trigonal MoV2TiN4 (P3m1), neutral vacant molybdenum site, 32-atom cell / PBEsol+DMFT / largest long-lived d-shell local moment in the paramagnetic state 0.621 μ_B / maximum equal-time d-shell moment 1.851 μ_B
monoclinic In7P2As3Sb2 (Cm) / r2SCANh / calculated maximum gap around the Fermi energy 0.228 eV / calculated energy separation between the highest filled and lowest empty states 0.228 eV
Sc2SbAsO6 (Pm) / MVS / calculated band gap 4.44 eV
(11-20)-oriented trigonal Sn2CuNi surface (P-3m1), 8.0 Å film / PBEsol / surface energy γ 1.27 J/m^2
SrAlGaS4 (I222) / LDA / electron band mass 0.41 m0
Pb8S3SeTe4 (R-3m), neutral Li interstitial, 32-atom cell / r2SCAN / greatest distance moved by any host atom 0.236 Å
Cd4Zn4S7Te (Pm), neutral Te-on-Cd antisite (site 4 of 4), 32-atom cell, from the pure elements / PET-OMat-S (machine-learned potential) / defect formation energy 2.87 eV
(010)-oriented monoclinic Al4Cu2Ti3 surface (C2/m), 8.5 Å film / BEEF-vdW / WF 4.62 eV
cubic Co3V (Pm-3m), gallium incorporated on the cobalt sublattice, 1 in 24 / r2SCAN / DOS within ~0.4 eV of EF 0.781 states/eV per atom
monoclinic ordered GeS0.4Se0.4Te0.2 (Cm), neutral tellurium-on-selenium antisite defect (site 2 of 2), 30-atom cell / rev-vdW-DF2 / calculated maximum gap around the Fermi energy 0.250 eV / calculated energy separation between the highest filled and lowest empty states 0.250 eV
(110)-oriented tetragonal CuAg9 surface (P4/m), 4.5 Å film / PBEsol (remark: doubtful: the k-mesh, or the interpolation on it, may be too coarse) / WF 4.22 eV
AlB2-type HfB2, lithium incorporated on the hafnium sublattice, 1 in 8 / PBEsol / DOS within ~0.4 eV of EF 0.139 states/eV per atom
cubic VFrN2 (Fd-3m), tantalum incorporated on the vanadium sublattice, 1 in 8 / PBEsol / substitutional energy -0.43 eV
(110)-oriented monoclinic ordered Hf0.5Ti0.5Ge2 surface (C2/m), 8.9 Å film / optB88-vdW / DOS within ~0.2 eV of EF 0.597 states/eV per atom
(010)-oriented orthorhombic AlGa2PAs2 surface (Imm2), 11.9 Å film / LDA (remark: doubtful: it includes the strain energy of another functional's geometry) / surface energy γ 0.78 J/m^2
YSc2Hf3CN5 (Cm) / TM / calculated band gap 0.00 eV